Calculations on the Σ5 (310)[001] symmetric tilt CSL boundary in L1₂ Al₃Sc with Al substituted by Ag (most stable site, one solute atom per 1.06 nm²) with r2SCAN yield a shortest Ag-Al distance from the solute of 2.67 Å, a shortest Ag-Sc distance from the solute of 3.09 Å and a Voronoi volume of the Ag solute of 16.9 Å³.